First-principles data

When Cl on C's site next to Ga on Si's site in 4H-SiC (P63mc) (4H polytype, charge +2, on the C site with 4 Si at 1.89 Å and the Si site with 4 C at 1.89 to 1.90 Å, atom: Ga with 3 C at 1.93 Å and 1 Cl at 2.37 Å, part of the defect) is calculated with HSE06 ΔSCF on r2SCAN geometries (remark: such values missed their lab check, which had only other elements), the Ga 2p BE shift referenced to the gallium-on-silicon defect with charge -1 is 2.07 eV.
We ran rev-vdW-DF2 on CHCHCCHCHCHC(ads) on Rh(100) and found that its adsorbate net charge from Bader charge analysis is -0.80 e, its Δφ on adsorption at 1.16 nm² per adsorbate is -0.78 eV and its highest harmonic wavenumber of the adsorbate is 3062 cm-1.
When gaseous SiCl2(iPr-amd) (name: dichloro(N,N'-diisopropylacetamidinato)silicon) is calculated with ωB97M-V//ωB97X-D3(BJ) (remark: not checked against measurements), the adiabatic ionisation potential (AIP) is 4.47 eV.
We ran optB88-vdW//rev-vdW-DF2 on the reaction AlH2(dmap)* → AlH(dmap)* + H* on Al/Cu-terminated θ-CuAl2(101) (dmap: 1-dimethylamino-2-propoxide) (remark: the same calculation in rev-vdW-DF2 missed its lab check; the path may not begin at the reactant's pose) and found that its saddle-point energy with respect to the gaseous reactant is -1.46 eV.
When the reaction O-SiH2Me* + O3 → O-SiHMe(OOOH)* (oxidant's insertion; following O-H* + SiH3Me → O-SiH2Me* + H2; the grafted Si is bonded to one O of the surface) on OH-terminated α-cristobalite SiO2(101), 4.9 single SiOH/nm² (1.63 nm² cell) is calculated with rev-vdW-DF2//r2SCAN+rVV10 (remark: not checked against measurements), the reactant adsorption energy (negative if bound) is -0.30 eV, the overall reaction energy, from the separated reactants to the product is -3.30 eV and the reaction energy relative to the separated reactants, product at the best site found is -3.66 eV.
We ran binary-encounter-Bethe (BEB) theory on Hartree-Fock orbitals with an ωB97M-V threshold on gaseous Te(NH2)(NHtBu) (name: amido(tert-butylamido)tellurium) (remark: not checked against measurements) and found that its ⟨σ_ion v⟩ for Maxwellian electrons at kT_e = 2 eV is 9e-16 m³/s, its ⟨σ_ion v⟩ for Maxwellian electrons at kT_e = 3 eV is 5.6e-15 m³/s, its ⟨σ_ion v⟩ for Maxwellian electrons at kT_e = 5 eV is 3.1e-14 m³/s and its ⟨σ_ion v⟩ for Maxwellian electrons at kT_e = 10 eV is 1.5e-13 m³/s.
When an O atom (bonded to 4 In; 3.86 Å from the defect) at an O vacancy (charge +2; the missing O was bonded to 3 In; nearest metals In at 2.3 Å, In at 2.3 Å, In at 2.6 Å, In at 3.0 Å and In at 3.5 Å) in glassy In2O3 is calculated with DFT (r2SCAN) (remark: such values missed their lab check; a learned potential made the glass; includes a lasting rearrangement of the glass), the ¹⁷O quadrupole coupling constant (C_Q) is -2.73 MHz and the EFG asymmetry parameter η is 0.79.
When Be-substituted GaSb (F-43m, 1.56% Be occupancy on the Ga site, 2.7×10²⁰ cm⁻³) (periodic array of neutral dopants, at the undoped r2SCAN+rVV10 lattice, no spin-orbit coupling) is calculated with DFT (r2SCAN) (remark: not checked against measurements), the L-valley energy relative to the conduction band minimum in the undoped host is 0.194 eV, the L-valley energy shift with respect to the CB edge due to doping is -0.015 eV, the undoped-host conduction valley offset from the CBM at 0.81 along Γ→X is 0.558 eV and the doped-minus-undoped energy of the conduction valley at fraction 0.81 along Γ–X, each referenced to its own band edge is -0.020 eV.
When the N-Si pair (NO–SiY) in cubic O3Y2 (Ia-3) (charge +3, spin 1/2, on the Y site with 6 O at a mean 2.28 Å, about C1 symmetry, nucleus: O with 4 Y at 2.22 to 2.35 Å, 3.12 Å from the atom with the most spin) is calculated with DD-PBE0 on HSE06 geometries, the isotropic hyperfine interaction with the oxygen-17 nucleus is -1.58 MHz, the ¹⁷O dipolar hyperfine coupling T (A∥ = a_iso + 2T) is -1.28 MHz, the ¹⁷O C_Q is 0.63 MHz and the integrated spin magnetization in the atom's Voronoi volume is 0.006 electrons.
We ran PBEsol on HSE06 geometries on Ag on Hf's site in HfZrO4 (Pc) (polar orthorhombic phase, Hf and Zr in alternate (001) planes, charge +1, spin 1, about C1 symmetry, nucleus: Ag with 5 O at 1.98 to 2.52 Å, part of the defect, 2.52 Å from the atom with the most spin) (remark: a lower, rearranged state exists) and found that its integrated spin magnetization in the atom's Voronoi volume is 0.119 electrons.
We ran ωB97M-V with measured sublimation enthalpies on the reaction Ni(EtCp)2(g) + 5/2 (CH3)3CNH2(g) → Ni(s) + 43/4 C2H4(g) + 5/2 HCN(g) (remark: this method missed its lab check) and found that its ΔH_298K for the reaction is 10.56 eV.
When CH3 adsorbed on Si-terminated MnP-type RhSi(011) (axes b < a < c) precovered with 8.8 Cl per nm² (1.58 nm² cell) is calculated with rev-vdW-DF2, the d_min(C–Si), adsorbate C to surface Si is 1.88 Å and the C–H bond distance in the adsorbate is 1.10 Å.